Compound & Symmetry & System & Functional & Specific surface energy [J m-2] \\
\hline
ScHfSn & P4/nmm & (100) surface, 10.5 Å film & r²SCAN & 1.67 \\